With PBEsol, we obtain for Si: the Si(001) surface with 3 O and 2 Si added, structure 0065e1 an energy from the start of -0.23 eV.